First-principles data

NbW₃Se₇Te (#156), neutral Se vacancy (V_Se) (site 3 of 7), relative to the pure elements, supercell of 48 atoms
functional: mBEEF
remark: doubtful: it includes the strain energy of another functional's geometry
formation energy: 3.26 eV

Y5NiSe4 (I4/m), (110) surface, 12.6 Å film
functional: HSE06
calculated band gap: 0.00 eV

ordered Hf₀.₇₅Ti₀.₂₅Se₁.₅Te₀.₅ (#10)
functional: HSE12s
density of states within about 0.4 eV of the Fermi level: 0.157 states/eV per atom

Ac2Cu2O5 (C2/m)
functional: PBEsol
volume: 14.9 Å³/atom

RaMgSbH (P3m1)
functional: PBEsol
mean electron effective mass: 0.25 m_e

GeSiO4 (Cmmm)
functional: r2SCAN
volume: 8.5 Å³/atom

MoCr₄Pt (#216), Mn atom occupying a Cr lattice site (Mn_Cr), 1/16 substitution
functional: LAK
density of states within about 0.4 eV of the Fermi level: 0.877 states/eV per atom

Cs₇Fe₄F₁₅ (#14)
functional: MGGAC
calculated widest gap near the Fermi level: 1.595 eV
calculated gap between filled and empty levels: 1.149 eV

Ba₃SiO₅ (#140), Ru atom occupying a Si lattice site (Ru_Si), 1/4 substitution
functional: r2SCAN
net spin moment of the cell: 2 μB

Co₅Pt₆Ni (001) (#71), 5.6 Å thick
functional: MACE-MPA-0 (machine-learned potential)
surface energy: 2.10 J/m2

Bi₂In₂GaSbSe₉ (#8)
functional: r2SCAN+D4
remark: doubtful: it includes the strain energy of another functional's geometry
energy of mixing from Bi2In2Sb2Se9 and Bi2In2Ga2Se9 in the C2/m structure: -0.036 meV/atom

AcOH (F-43m), (110) surface, 10.3 Å film
functional: TM
ionization energy: 4.11 eV

Sr₂Rh₃Pt (#166), neutral Rh on the Pt site (Rh_Pt), calculated in a cell of 24 atoms
functional: r2SCAN
mean outward shift of the defect site's first shell of neighbours: -0.020 Å
largest shift of a host atom: 0.024 Å

Ag₄CdGe₂S₇ (#9), Pd atom occupying an Ag lattice site (Pd_Ag) (site 4 of 4), 1/8 substitution
functional: r2SCAN
substitution energy: 0.68 eV

TiV (P4/nmm), (001) surface, 19.3 Å film
functional: HSE06
remark: doubtful: it includes the strain energy of another functional's geometry
surface energy: 1.53 J/m2

HfTi2SiC4 (P3m1), (11-20) surface, 6.7 Å film
functional: PBEsol
ionization energy: 3.99 eV

SrZn, (001)-cut slab, ≈12-Å-thick layer
functional: PBEsol
density of states within about 0.2 eV of the Fermi level: 0.914 states/eV per atom

RuRh7Pt4 (P-3m1)
functional: r2SCAN
formation energy: -0.01 eV/atom

SrGeF₆ (001) (#225), 12.6 Å thick
functional: PBEsol
ionization energy: 8.80 eV

Pd2Au6Al, (100) film, about 14 Å thick (on the ordered crystal's own axes)
functional: HISS+SOC
density of states within about 0.2 eV of the Fermi level: 0.261 states/eV per atom

Fe₆BGe₂ (#189)
functional: PBEsol
elastic constant C44: 124.8 GPa
Poisson's ratio (Hill average): 0.306
longitudinal speed of sound in a polycrystal: 6.204 km/s
transverse speed of sound in a polycrystal: 3.281 km/s
elastic Debye temperature: 491.2 K

Sc3CoAg2 (Cmmm), (010) surface, 13.7 Å film
functional: PBEsol
surface energy: 1.40 J/m2

ScIrRh6 (Fm-3m), Zr substituting for Sc, 1 in 4
functional: r2SCAN
density of states within about 0.4 eV of the Fermi level: 0.874 states/eV per atom

Mo₂CoRh₃Cu₂ (#21)
functional: PBEsol
remark: doubtful: it relaxed to a cell whose proportions differ from the given one's by over 8%
density of states within about 0.4 eV of the Fermi level: 0.695 states/eV per atom
shear modulus (Hill average): 107.8 GPa
Young's modulus (Hill average): 285.3 GPa
highest zone-centre vibration of the computed cell: 262.0 cm⁻¹
energy of mixing from MoRh2Cu and MoCo2Cu in the I4/mmm structure: 17.32 meV/atom
Poisson's ratio (Hill average): 0.323